First-principles data

crystal  case  method  remark  result
amorphous InGaZnO4 with 6.9 OH per nm²  band of the antisymmetric C-H stretch of CH2 bonded to C and N (2 modes per cell) at the reacting site before the step O-SiH2(NEt2)* + H2O → O-SiH2(OH)* + HNEt2 (earlier: SiH2(NEt2)2 binds at O-H and loses NEt2 as HNEt2), 1.2 nm² cell  rev-vdW-DF2  such values missed their lab check in r2SCAN+rVV10; one small patch, and a learned potential made the glass  harmonic wavenumber (intensity-weighted mean) 2954 cm-1
amorphous indium gallium zinc oxide with an atomic ratio of In:Ga:Zn = 4:1:1  O atom (bonded to 4 In; 3.61 Å from the defect) at an O vacancy holding one H (charge -1; as H on metal; the missing O was bonded to 4 In; nearest metals In at 1.9 Å, In at 1.9 Å, In at 2.2 Å, In at 2.7 Å and In at 3.9 Å)  LAK on r²SCAN geometries  such values missed their lab check; a learned potential made the glass; it may ionize in a larger cell; metals trap two of the electrons, and in HSE06 such forms are almost never as stable as charge +1  quadrupole coupling C_Q of ¹⁷O 1.76 MHz
GaN(0001) with 75% of the surface Ga atoms terminated by NH2 and 25% by NH3, after replacement of 5.7 NH2/nm² with Br  reaction NH2(surface) + HBr(g) → Br(surface) + NH3(g), A = 1.05 nm² per surface cell  HSE06//r²SCAN+rVV10  not checked against measurements; a rebuilt layer, which a real surface needn't reach; the polar slab has an unscreened field  mean reaction energy (from zero up to this coverage) -0.97 eV; mean reaction energy (from 2.9 per nm² up to this coverage) -0.74 eV
low quartz (silica)  Ga-Li pair (Ga_Si–Li_i), charge +1, spin 1/2, about C1 symmetry, nucleus: Si with 4 O at 1.59 to 1.70 Å, 1.7 Å from the atom with the most spin  DD-PBE0 on HSE06 geometries  HSE06, which gave the structure, may spread the hole too far  net spin on the atom (in its Voronoi cell) -0.012 electrons
amorphous indium gallium zinc oxide with an atomic ratio of In:Ga:Zn = 1:4:1  O atom (bonded to 3 Ga; 2.50 Å from the defect) at interstitial H (charge -1; as H on metal; nearest metals Zn at 1.6 Å, Ga at 1.8 Å, Ga at 2.4 Å, Ga at 2.8 Å and Ga at 2.9 Å)  LAK on r²SCAN geometries  such values missed their lab check; a learned potential made the glass; usually not the lowest form at this charge; includes a lasting rearrangement of the glass  quadrupole coupling C_Q of ¹⁷O 4.72 MHz
bare β-Si3N4(0001)  C atom (in C5H5Mg; bonded to H and 2 C, and to N of the surface) of reacted MgCp2 (split into C5H5Mg (on N and Si) and C5H5 (on Si)), coverage 0.67 per nm²  r²SCAN ΔSCF on r²SCAN+rVV10 geometries  not checked against measurements; the surface is metastable, as it has a lower form; other products may be lower  core-level C 1s binding-energy shift (relative to C bonded to H, 2 C and Mg in gaseous MgCp2) 1.61 eV; initial-state part of the C 1s shift (relative to C bonded to H, 2 C and Mg in gaseous MgCp2) 2.83 eV; final-state (screening) part of the C 1s shift (relative to C bonded to H, 2 C and Mg in gaseous MgCp2) -1.22 eV
exchange reaction InCl3(g) + Al(N(CH3)2)3(g) → In(N(CH3)2)Cl2(g) + Al(N(CH3)2)2Cl(g)  -  collision-limit rate theory on PBE0-D3(BJ)//ωB97X-D3(BJ)  not checked against measurements; no saddle was found, and the real rate may be far lower; the pair may be trapped as a complex  log10 of an upper bound on the rate constant in cm³ molecule⁻¹ s⁻¹ (100 °C, high-pressure limit) -9.7; log10 of an upper bound on the rate constant in cm³ molecule⁻¹ s⁻¹ (200 °C, high-pressure limit) -9.7; log10 of an upper bound on the rate constant in cm³ molecule⁻¹ s⁻¹ (300 °C, high-pressure limit) -9.6; log10 of an upper bound on the rate constant in cm³ molecule⁻¹ s⁻¹ (400 °C, high-pressure limit) -9.6
amorphous Ga2O3  Ga atom (neighbours O at 1.91, 1.91, 1.95, 1.96, 1.98 and 2.29 Å; nearest metal Ga at 2.88 Å; 2.48 Å from the defect) at interstitial H (charge +1; as a hydroxyl; nearest metals Ga at 2.4 Å, Ga at 2.5 Å, Ga at 2.5 Å, Ga at 2.6 Å and Ga at 3.0 Å)  r²SCAN ΔSCF  not checked against measurements; a learned potential made the glass; without the cell's charged background, about 0.2 eV higher per unit of positive charge  core-level Ga 2p binding-energy shift (relative to its element's mean in the defect-free film) -0.21 eV
cleavage of Si3H8* into SiH3SiH2SiH2* and H* on CsCl-structured RuSi(110) with Ru/Si termination and 14.4 preadsorbed Si per nm²  lateral cell area: 0.97 nm²  r²SCAN+rVV10//rev-vdW-DF2  not checked against measurements; the surface itself rearranges  reaction energy (each species adsorbed separately) -0.37 eV
pristine monoclinic HfO2(001)  surface Hf atom (bonded to 5 O, and to N of the adsorbate; 0.6 Å below the adsorbate-free surface's top heavy atom; one of 2 alike) beside reacted Ta(NMe2)5 (split into C8H24N4Ta (on Hf and O) and C2H6N (on Hf)), at a coverage of 0.95/nm²  PBEsol ΔSCF on r²SCAN+rVV10 geometries  its lab check passed, but had no case like this; the surface is metastable, as it has a lower form; includes a rearrangement of the slab; its calibration, in a metal, may not carry over; other products may be lower; less sure for a transition metal in a compound  core-level Hf 4f7/2 binding energy (from the vacuum level of the adsorbate-free surface, calibrated to one measured line) 21.31 eV
ZB GaN containing 16.7% beryllium and 16.7% zirconium (cation basis)  0 GPa, Ga32Be8Zr8N48 quasirandom supercell, single configuration  HSE06 on r²SCAN+rVV10 geometries  not checked against measurements  highest filled level relative to the wurtzite phase's (aligned at the anions) -0.26 eV; lowest empty level relative to the wurtzite phase's (aligned at the anions) -0.10 eV
amorphous In-Ga-Zn oxide (In:Ga:Zn = 3:1:1)  In atom (bonded to 5 O; 3.49 Å from the defect) at an O vacancy (charge +2; the missing O was bonded to 4 In; nearest metals In at 2.2 Å, In at 2.4 Å, In at 2.5 Å, In at 2.8 Å and Zn at 3.3 Å)  r2SCAN  not checked against measurements; a learned potential made the glass; includes a lasting rearrangement of the glass; without the cell's charged background, about 0.2 eV higher per unit of positive charge; with the core hole its sign may differ  initial-state In 1s binding-energy shift (relative to its element's mean in the defect-free film) -0.43 eV; initial-state In 1s binding-energy shift (relative to the same atom without the defect) 0.01 eV